{"formula": "bare m-ZrO2(-111) surface", "case": "C atom (bonded to O and Co, and to O of the surface) of intact adsorbed CoCp(CO)2, adsorbate coverage of 0.75 per nm²", "xc": "r2SCAN ΔSCF on r2SCAN+rVV10 geometries", "remark": "not checked against measurements; less sure, as electrons probably drifted into a level that the hole pulls down", "core-level C 1s binding-energy shift (relative to C bonded to O and Co in gaseous CoCp(CO)2) [eV]": -0.90, "final-state (screening) part of the C 1s shift (relative to C bonded to O and Co in gaseous CoCp(CO)2) [eV]": -1.67}
{"formula": "hydroxylated α-Al2O3(0001), with 15.3 bridging OH per nm²", "case": "C atom (in a molecule with no bond to the surface; bonded to 3 H and Pt; one of 3 alike) of intact adsorbed Pt(MeCp)Me3, coverage 0.73 per nm²", "xc": "PBEsol ΔSCF on r2SCAN+rVV10 geometries", "remark": "not checked against measurements", "core-level C 1s binding-energy shift (relative to C bonded to 3 H and Pt in gaseous Pt(MeCp)Me3) [eV]": -0.70}
{"formula": "bare monoclinic HfO2(-111)", "case": "C atom (bonded to O and Co) of intact adsorbed CoCp(CO)2, coverage 0.76 per nm²", "xc": "HSE06 ΔSCF on r2SCAN+rVV10 geometries", "remark": "not checked against measurements; less sure, as electrons probably drifted into a level that the hole pulls down", "core-level C 1s binding-energy shift (relative to C bonded to O and Co in gaseous CoCp(CO)2) [eV]": -1.31}
{"formula": "bare (0001)-oriented β-Si3N4 surface", "case": "C atom (bonded to H, 2 C and Pt; one of 2 alike) of intact adsorbed Pt(MeCp)Me3, adsorbate coverage of 0.67 per nm²", "xc": "r2SCAN ΔSCF on r2SCAN+rVV10 geometries", "remark": "not checked against measurements; the surface is metastable, as it has a lower form; partly dissociated, with a bond stretched by over 18%; at best metastable, as a reacted form is lower", "core-level C 1s binding-energy shift (relative to C bonded to H, 2 C and Pt in gaseous Pt(MeCp)Me3, a mean over 2 such atoms) [eV]": 0.03, "initial-state part of the C 1s shift (relative to C bonded to H, 2 C and Pt in gaseous Pt(MeCp)Me3, a mean over 2 such atoms) [eV]": 1.29, "final-state (screening) part of the C 1s shift (relative to C bonded to H, 2 C and Pt in gaseous Pt(MeCp)Me3, a mean over 2 such atoms) [eV]": -1.26}
{"formula": "C", "sg": "Fd-3m", "case": "Al on C's site next to Sn on C's site, charge +1, atom: C with 3 C at 1.50 to 1.61 Å, 1 Al at 1.80 Å and 1 Sn at 2.37 Å, 1.8 Å from the defect", "xc": "PBEsol ΔSCF on r2SCAN geometries", "remark": "such values missed their lab check; one k-point can split like atoms by about 0.3 eV", "ΔEB(C 1s) relative to the perfect crystal [eV]": -0.31}
{"formula": "Mo(110), with half a layer of O in threefold hollows (2×1)", "case": "C atom (in C11H19O2; bonded to H and 2 C) of reacted 2,2,6,6-tetramethyl-3,5-heptanedione (enol) (split into C11H19O2 (on Mo) and H (on O)), coverage 0.55 per nm²", "xc": "PBEsol ΔSCF on r2SCAN+rVV10 geometries", "remark": "not checked against measurements; other products may be lower", "core-level C 1s binding-energy shift (relative to C bonded to H and 2 C in gaseous Hthd, after adding the adsorbate-free surface's work function) [eV]": -0.61}
{"formula": "(2×2) phase of fcc-site O on Ir(111) at 1/4 ML coverage", "case": "C atom (in C7H9; bonded to H and 2 C, and to Ir of the surface; one of 2 alike) of the adsorbed product of the step Ru(EtCp)2 → Ru(EtCp)* + EtCp*, adsorbate coverage of 0.98 per nm²", "xc": "RPBE ΔSCF on r2SCAN+rVV10 geometries", "remark": "not checked against measurements; the product may have lower forms", "core-level C 1s binding-energy shift (relative to C bonded to H, 2 C and Ru in gaseous Ru(EtCp)2, the lower in binding energy of 2 such, after adding the adsorbate-free surface's work function) [eV]": -0.51}
{"formula": "bixbyite (Ia-3) In2O3 with a hydroxylated (111) face carrying bridging OH at an areal density of 3.4 nm⁻²", "case": "C atom (in C2H6InO; bonded to 3 H and In) of the adsorbed product of the step O-InMe2* + H2O2 → O-InMe(OMe)* + H2O (earlier: InMe3 binds at O-H and loses Me as CH4), adsorbate coverage of 0.56 per nm²", "xc": "HSE06 ΔSCF on r2SCAN+rVV10 geometries", "remark": "not checked against measurements; the product may have lower forms", "C 1s BE shift relative to C coordinated to 3 H and one In in trimethylindium (TMI) vapor [eV]": -0.60}
{"formula": "amorphous SiO2 with 4.1 OH per nm²", "case": "C atom (in C3H9HfNO; bonded to 3 H and N) of the adsorbed product of the step (O)2Hf(NEtMe)2* + H2O → (O)2Hf(NEtMe)(OH)* + HNEtMe (earlier: Hf(NEtMe)4 binds at O-H and loses NEtMe as HNEtMe, then the grafted group loses NEtMe as HNEtMe to another O-H), coverage 0.69 per nm²", "xc": "PBEsol ΔSCF on r2SCAN+rVV10 geometries", "remark": "not checked against measurements; one small patch, and a learned potential made the glass; the surface is metastable, as it has a lower form; the product may have lower forms", "C 1s binding-energy shift relative to gas-phase Hf(NEtMe)4 (C bonded to 3 H and N), averaged over 4 atoms of this kind [eV]": 0.12}
{"formula": "bare Cu(111)", "case": "C atom (bonded to 3 H and N; one of 4 alike) of intact adsorbed Zr(NEtMe)4, coverage 0.67 per nm²", "xc": "r2SCAN ΔSCF on r2SCAN+rVV10 geometries", "remark": "not checked against measurements", "core-level C 1s binding-energy shift (relative to C bonded to 3 H and N in gaseous Zr(NEtMe)4, a mean over 4 such atoms, after adding the adsorbate-free surface's work function) [eV]": -0.62, "initial-state part of the C 1s shift (relative to C bonded to 3 H and N in gaseous Zr(NEtMe)4, a mean over 4 such atoms, after adding the adsorbate-free surface's work function) [eV]": 1.42, "final-state (screening) part of the C 1s shift (relative to C bonded to 3 H and N in gaseous Zr(NEtMe)4, a mean over 4 such atoms, after adding the adsorbate-free surface's work function) [eV]": -2.04}
{"formula": "(0001) surface of ruthenium with every fcc hollow occupied by one hydrogen atom", "case": "C atom (in a molecule with no bond to the surface; bonded to 3 H and N; one of 4 alike) of intact adsorbed SiMe2(NMe2)2, adsorbate coverage of 0.99 per nm²", "xc": "RPBE ΔSCF on r2SCAN+rVV10 geometries", "remark": "not checked against measurements; at best metastable, as a reacted form is lower", "work-function-corrected C 1s BE shift (adsorbate-free surface Φ added) relative to C bonded to 3 H and N in gas-phase Me2Si(NMe2)2 [eV]": -0.84}
{"formula": "SiO2 on polar 4H-SiC surfaces", "case": "C atom (bonded to 3 Si at 1.86 to 1.95 Å and 1 P at 1.89 Å; bonded to the added P; 1.4 Å into the 4H-SiC from the interface at the Si face (0001) of 4H-SiC) at a Si dangling bond (backed by three C) with P in place of the Si (charge 0; 0.6 Å into the 4H-SiC from the interface at the Si face (0001) of 4H-SiC) in a stack", "xc": "r2SCAN ΔSCF on HSE06 geometries", "remark": "atoms' shifts narrowly missed their lab check; one small model of the interface", "defect-induced shift in the C 1s binding energy of the same atom [eV]": 0.41}
{"formula": "clean Si(100)-p(2×2) with buckled dimers", "case": "C atom (bonded to 3 C and N; C-C 1.52 to 1.53 Å, C-N 1.55 Å) of intact adsorbed SiH2(NHtBu)2, adsorbate coverage of 0.42 per nm²", "xc": "HSE06 ΔSCF on r2SCAN+rVV10 geometries", "remark": "not checked against measurements; at best metastable, as a reacted form is lower", "core-level C 1s binding-energy shift (relative to C bonded to N and 3 C in gaseous SiH2(NHtBu)2) [eV]": 0.21}